First-principles data

| Formula | System | Method | Remark | Quadrupole coupling C_Q of ¹¹⁵In [MHz] |
|---|---|---|---|---|
| amorphous InGaZnO₄ | In atom (bonded to 5 O; 3.27 Å from the defect) at interstitial H (charge -1; as a hydroxyl; nearest metals Ga at 2.3 Å, In at 2.8 Å, In at 2.9 Å, In at 3.2 Å and In at 3.3 Å) | HSE06 on r2SCAN geometries | such values missed their lab check, which had only other elements; a learned potential made the glass; it may ionize in a larger cell; metals trap two of the electrons, and in HSE06 such forms are almost never as stable as charge +1 | 203 |